{"compound": "SiBr₃Cl(ads) → SiBr₂Cl(ads) + Br(ads) on hexagonal MoSi₂(101̄1) (Si termination)", "method": "rev-vdW-DF2", "remark": "the surface itself rearranges", "length of the breaking Si-Br bond in the transition state [Å]": 2.54, "absolute value of the transition-state imaginary frequency, frozen slab [cm⁻¹]": 46, "net adsorbate charge at the transition state from Bader analysis [e]": -0.37, "zero-point energy correction to the forward activation energy [eV]": -0.03}